Computed values

Q: What does r²SCAN + SOC give for Nb2CP MAX phase (r2SCAN structure)?
A: The ballistic conductance per area (across the (0001) plane) is 0.623 ×10¹⁵ S/m², the ballistic conductance per area (across the (10-10) plane) is 0.587 ×10¹⁵ S/m², the ballistic conductance per area (across the (11-20) plane) is 0.580 ×10¹⁵ S/m² and the ballistic conductance per area (across the (10-11) plane) is 0.590 ×10¹⁵ S/m².

Q: What does r²SCAN give for SrAu2In2 (Pnma) (r2SCAN structure, axes b < a < c)?
A: The ballistic conductance per area (across the (001) plane) is 0.297 ×10¹⁵ S/m², the ballistic conductance per area (across the (100) plane) is 0.327 ×10¹⁵ S/m², the ballistic conductance per area (across the (010) plane) is 0.449 ×10¹⁵ S/m², the ballistic conductance per area (across the (110) plane) is 0.428 ×10¹⁵ S/m², the ballistic conductance per area (across the (101) plane) is 0.325 ×10¹⁵ S/m² and the ballistic conductance per area (across the (011) plane) is 0.437 ×10¹⁵ S/m².

Task: estimate the GGA-PBEsol result for LuB2C2 (P4/mbm) (r2SCAN structure).
Answer: ballistic conductance per area (across the (001) plane) 0.554 ×10¹⁵ S/m², ballistic conductance per area (across the (100) plane) 0.491 ×10¹⁵ S/m², ballistic conductance per area (across the (110) plane) 0.494 ×10¹⁵ S/m², ballistic conductance per area (across the (101) plane) 0.509 ×10¹⁵ S/m² and ballistic conductance per area (across the (111) plane) 0.506 ×10¹⁵ S/m²

Task: estimate the TASK result for ε-Ti2N (P42/mnm, tetragonal) (remark: not checked against measurements).
Answer: ballistic conductance per area (across the (001) plane) 0.820 ×10¹⁵ S/m², ballistic conductance per area (across the (100) plane) 0.424 ×10¹⁵ S/m², ballistic conductance per area (across the (110) plane) 0.419 ×10¹⁵ S/m², ballistic conductance per area (across the (101) plane) 0.742 ×10¹⁵ S/m², ballistic conductance per area (across the (111) plane) 0.692 ×10¹⁵ S/m² and ballistic conductance per area (mean over all planes) 0.582 ×10¹⁵ S/m²

Q: What does GGA-PBEsol give for A15 Mo3Pt (r2SCAN structure) (remark: the lattice has imaginary phonons at 295 K in one or more functionals)?
A: The ballistic conductance per area (across the (001) plane) is 0.742 ×10¹⁵ S/m², the ballistic conductance per area (across the (110) plane) is 0.819 ×10¹⁵ S/m² and the ballistic conductance per area (across the (111) plane) is 0.866 ×10¹⁵ S/m².

Q: What does r²SCAN + SOC give for hexagonal GeNb3S6 (P63/mcm, hexagonal) (r2SCAN structure)?
A: The ballistic conductance per area (across the (0001) plane) is 0.0564 ×10¹⁵ S/m², the ballistic conductance per area (across the (10-10) plane) is 0.266 ×10¹⁵ S/m², the ballistic conductance per area (across the (11-20) plane) is 0.266 ×10¹⁵ S/m² and the ballistic conductance per area (across the (10-11) plane) is 0.250 ×10¹⁵ S/m².

Task: estimate the LAK result for Heusler Au2ScAl (remark: not checked against measurements; the lattice has imaginary phonons at 295 K in one or more functionals).
Answer: ballistic conductance per area (across the (001) plane) 0.678 ×10¹⁵ S/m², ballistic conductance per area (across the (110) plane) 0.701 ×10¹⁵ S/m², ballistic conductance per area (across the (111) plane) 0.748 ×10¹⁵ S/m² and ballistic conductance per area (mean over all planes) 0.710 ×10¹⁵ S/m²

Q: What does r²SCAN give for Sr2Pd (Pnma) (r2SCAN structure, axes b < a < c)?
A: The ballistic conductance per area (across the (001) plane) is 0.189 ×10¹⁵ S/m², the ballistic conductance per area (across the (100) plane) is 0.172 ×10¹⁵ S/m², the ballistic conductance per area (across the (010) plane) is 0.154 ×10¹⁵ S/m², the ballistic conductance per area (across the (110) plane) is 0.164 ×10¹⁵ S/m², the ballistic conductance per area (across the (101) plane) is 0.181 ×10¹⁵ S/m² and the ballistic conductance per area (across the (011) plane) is 0.168 ×10¹⁵ S/m².

Task: estimate the r²SCAN result for B2 ZrRu (Pm-3m, cubic) (r2SCAN structure).
Answer: ballistic conductance per area (across the (001) plane) 0.434 ×10¹⁵ S/m², ballistic conductance per area (across the (110) plane) 0.430 ×10¹⁵ S/m² and ballistic conductance per area (across the (111) plane) 0.428 ×10¹⁵ S/m²

Q: What does r²SCAN give for CsCl-type RuSi (Pm-3m, cubic) (remark: not checked against measurements)?
A: The ballistic conductance per area (across the (001) plane) is 0.427 ×10¹⁵ S/m², the ballistic conductance per area (across the (110) plane) is 0.424 ×10¹⁵ S/m², the ballistic conductance per area (across the (111) plane) is 0.429 ×10¹⁵ S/m² and the ballistic conductance per area (mean over all planes) is 0.426 ×10¹⁵ S/m².

Task: estimate the r²SCAN + SOC result for tetragonal Ni2B (I4/mcm, tetragonal) (remark: not checked against measurements).
Answer: ballistic conductance per area (across the (001) plane) 1.10 ×10¹⁵ S/m², ballistic conductance per area (across the (100) plane) 0.810 ×10¹⁵ S/m², ballistic conductance per area (across the (110) plane) 0.870 ×10¹⁵ S/m², ballistic conductance per area (across the (101) plane) 1.04 ×10¹⁵ S/m², ballistic conductance per area (across the (111) plane) 1.02 ×10¹⁵ S/m² and ballistic conductance per area (mean over all planes) 0.963 ×10¹⁵ S/m²

Task: estimate the r²SCAN result for Y2Ni2Ga (Immm) (r2SCAN structure, axes a < b < c).
Answer: ballistic conductance per area (across the (001) plane) 0.506 ×10¹⁵ S/m², ballistic conductance per area (across the (100) plane) 0.598 ×10¹⁵ S/m², ballistic conductance per area (across the (010) plane) 0.339 ×10¹⁵ S/m², ballistic conductance per area (across the (110) plane) 0.542 ×10¹⁵ S/m², ballistic conductance per area (across the (101) plane) 0.616 ×10¹⁵ S/m² and ballistic conductance per area (across the (011) plane) 0.399 ×10¹⁵ S/m²

Task: estimate the GGA-PBEsol result for orthorhombic ScPtZn (Cmcm, orthorhombic) (r2SCAN structure, axes a < c < b).
Answer: ballistic conductance per area (across the (111) plane) 0.616 ×10¹⁵ S/m²

Q: What does HSE give for tetragonal Ta3Ru5B2 (P4/mbm, tetragonal) (r2SCAN structure)?
A: The ballistic conductance per area (across the (001) plane) is 0.346 ×10¹⁵ S/m², the ballistic conductance per area (across the (100) plane) is 0.0491 ×10¹⁵ S/m², the ballistic conductance per area (across the (110) plane) is 0.0541 ×10¹⁵ S/m², the ballistic conductance per area (across the (101) plane) is 0.330 ×10¹⁵ S/m² and the ballistic conductance per area (across the (111) plane) is 0.316 ×10¹⁵ S/m².

Task: estimate the r²SCAN + SOC result for Heusler YPd2Pb (Fm-3m) (r2SCAN structure) (remark: the lattice has imaginary phonons at 295 K in one or more functionals).
Answer: ballistic conductance per area (across the (001) plane) 0.507 ×10¹⁵ S/m², ballistic conductance per area (across the (110) plane) 0.510 ×10¹⁵ S/m² and ballistic conductance per area (across the (111) plane) 0.519 ×10¹⁵ S/m²

Q: What does HSE give for hexagonal Nb3AsTe3 (P63/m, hexagonal) (r2SCAN structure)?
A: The ballistic conductance per area (across the (0001) plane) is 0.197 ×10¹⁵ S/m², the ballistic conductance per area (across the (10-10) plane) is 0.0919 ×10¹⁵ S/m², the ballistic conductance per area (across the (11-20) plane) is 0.0917 ×10¹⁵ S/m² and the ballistic conductance per area (across the (10-11) plane) is 0.186 ×10¹⁵ S/m².